First-principles data

In2B2NAs3 in Amm2, at 6 GPa | r2SCAN | longest N bond length in the first coordination shell 1.491 angstrom | volume strain εV -9.391 %
SrCaN4 in C2, at 2 GPa | r2SCAN | longest N bond length in the first coordination shell 1.235 angstrom | volume strain εV -2.624 %
C6H4BrNO in P21/c, at 2 GPa | HSE06+D3 | longest N bond length in the first coordination shell 1.338 angstrom | volume strain εV -13.10 %
C3Cl3N3 in C2/c, at 4 GPa | HSE06+D3 | longest N bond length in the first coordination shell 1.323 angstrom | volume strain εV -20.16 %
C6H11NO5 in P1, at 4 GPa | HSE06+D3 | longest N bond length in the first coordination shell 1.051 angstrom | volume strain εV -11.60 %
C2H5N7O4 in P21/c, at 1 GPa | r²SCAN+D3(BJ) | longest N bond length in the first coordination shell 1.395 angstrom | volume strain εV -4.344 %
C5H10N2O5 in C2/c, at 0.5 GPa | rVV10 | longest N bond length in the first coordination shell 1.027 angstrom | volume strain εV -2.591 %
C18H8N4Te2 in C2/m, +1% biaxial strain in the (001) plane | r²SCAN+D3(BJ) | longest N bond length in the first coordination shell 1.364 angstrom | relative change in the (001) interplanar spacing -0.339 %